crystal, space group, system, method, remark, result, lab value
AsP3, R3, -, PBE0, -, computed band gap 2.45 eV, -
BeZn2S2Se, P3m1, -, DFT-r2SCAN, -, computed Eg^dir 2.578 eV, -
Rb2BiOF5, I4mm, -, SevenNet-0 (machine-learned potential), -, frequency of the lowest Γ-point optical mode (negative values denote imaginary frequencies) -41.38 cm⁻¹, -
tetragonal hafnium oxide, -, "ε_biax = -3.6% in the (001) plane, all other strains zero", DFT-PBEsol, -, ΔE vs. the undeformed cell 62.70 meV per atom; average in-plane stress (σxx + σyy)/2 (tensile > 0) -27.41 GPa, -
cesium rubidium lead iodide Cs3RbPb4I12, Pm, -, DFT-r2SCAN, -, average electron effective mass 0.56 m0, -
Ba3NF3, Pm-3m, -, PET-MAD-S 1.6 (machine-learned potential), -, ΔEf -2.84 eV per atom, -
CuSn4 intermetallic, Ccce, "uniaxial ε_[010] = +2%, ε⊥ = 0", PET-MAD-S 1.6 (machine-learned potential), doubtful; without LO-TO splitting, top zone-centre optical mode 154 cm⁻¹, -
MgNbIrZn, F-43m, -, DFT-HSE06, -, computed Eg^dir 1.006 eV; hole eff. mass (directional harmonic avg.) 0.543 m0; polycrystalline shear modulus in the Voigt-Reuss-Hill approximation 64.79 GPa; E_Hill 172.5 GPa; elastic stiffness constant C11 213.7 GPa; elastic stiffness constant C12 149.0 GPa, -
Mg2Cd3ZnTe6, C222, -, DFT-r2SCAN, -, frequency of the lowest Γ-point optical mode (negative values denote imaginary frequencies) 39.36 cm⁻¹; mean phonon thermal conductivity κph at a temperature of 300 K 5.066 W m-1 K-1; mean κ_lat of the monoisotopic crystal at T = 300 K 5.165 W m-1 K-1, -
TiCoPtAl intermetallic, F222, -, DFT (LDA), "doubtful: the average over energy may be far from the value at the Fermi level itself, and can even change the other way", density of states within about 0.4 eV of the Fermi energy 0.700 states/eV per atom, -
BaRh2Sn, R-3m, "+1.5% uniaxial strain along [0001], other dimensions held", DFT-PBEsol, -, frequency of the lowest Γ-point optical mode (negative values denote imaginary frequencies) 53.58 cm⁻¹, -
scandium aluminum nitride Sc7AlN8, Cmmm, -, DFT-r2SCAN, doubtful, average electron effective mass 0.26 m0, -
Ba4BiAsO8, Cmmm, "+1.5% uniaxial strain along [100], other dimensions held", DFT-PBEsol, -, ΔE vs. the undeformed cell 1.837 meV per atom; uniaxial stress σ (positive in tension) 2.347 GPa, -
barium palladium oxide BaPdO3, P63mc, +1.2% axial strain in the [11-20] direction, DFT-r2SCAN, -, lattice constant a 5.720 angstrom; lattice constant c 5.320 angstrom; ρ_calc 6.377 g cm⁻³; nearest-neighbor distance averaged over all atoms 2.160 angstrom; minimum first-shell coordination distance d_min of O 2.008 angstrom; first-shell O bond distance (max.) 2.021 angstrom, -
SrZnGeS4, I-4, -, DFT (LDA), -, computed Eg^dir 1.885 eV, "SrZnGeS4 (orthorhombic, Fdd2): band gap = 3.63 eV"
LaAgTe, P4/nmm, -, WC, doubtful: it includes the strain energy of another functional's geometry, ΔEf -0.85 eV per atom, -
tin bismuth telluride SnBi2Te4, R-3m, -, DFT-HSE06, -, computed band gap 0.83 eV, -
Mo2WRu3Ni6 intermetallic, C2/m, -, DFT-PBEsol, -, frequency of the lowest Γ-point optical mode (negative values denote imaginary frequencies) 86.80 cm⁻¹, -
KTlI2, R3m, -, DFT (LDA), -, ΔEf -1.26 eV per atom, -
Ga2AlAsS3, Cm, -, DFT-PBEsol, doubtful, "orientationally averaged electronic relative permittivity εr,∞ 7.039; polarization-averaged long-wavelength refractive index 2.653", -
cesium zinc zirconium sulfide Cs2Zn3Zr2S8, P-1, -, DFT-PBEsol, doubtful, hole eff. mass (directional harmonic avg.) 0.631 m0, -
titanium copper sulfide TiCu3S4, I-42m, -, DFT-r2SCAN, -, mean atomic volume 18.4 A^3/atom, -
Nb3In intermetallic, P4/mmm, -, DFT-r2SCAN, -, lattice constant a 3.433 angstrom; lattice constant c 6.397 angstrom; ρ_calc 8.667 g cm⁻³; nearest-neighbor distance averaged over all atoms 2.872 angstrom; minimum In–neighbor distance d_min 2.983 angstrom, -
rubidium indium bismuth iodide Rb2InBiI6, R-3, -, DFT-r2SCAN, doubtful, "orientationally averaged electronic relative permittivity εr,∞ 5.661; polarization-averaged long-wavelength refractive index 2.379", -
rubidium iridium selenide RbIrSe2, R-3m, in the unit cell of KIrSe2, DFT-PBEsol, -, frequency of the lowest Γ-point optical mode (negative values denote imaginary frequencies) 85.59 cm⁻¹, -
Y3CuSi2Al3, P-62m, -, DFT-PBEsol, -, K0 94 GPa, -
tin cadmium sulfide SnCdS2, P3m1, in the unit cell of SnHgS2, DFT-PBEsol, -, frequency of the lowest Γ-point optical mode (negative values denote imaginary frequencies) 24.24 cm⁻¹, -
Ti4Pt4Ge3Si, Pmm2, -, DFT-PBEsol, -, aggregate shear-wave velocity VS 2.601 km s⁻¹; θD from the mean sound velocity 336.8 K, -
V7Cr intermetallic, I4/mmm, -, PET-OMat-S (machine-learned potential), -, frequency of the lowest Γ-point optical mode (negative values denote imaginary frequencies) 131.4 cm⁻¹, -
Rb2LiBi intermetallic, Cmcm, +1% equibiaxial strain in (001), DFT (LDA), -, ΔE vs. the undeformed cell 0.570 meV per atom; average in-plane stress (σxx + σyy)/2 (tensile > 0) 0.272 GPa, -
AgCuAsO4, I-4, -, DFT-r2SCAN, -, frequency of the lowest Γ-point optical mode (negative values denote imaginary frequencies) 77.78 cm⁻¹, -
zirconium titanium nitride Zr2TiN3, Immm, -, MACE-MPA-0 (machine-learned potential), -, K0 246 GPa, -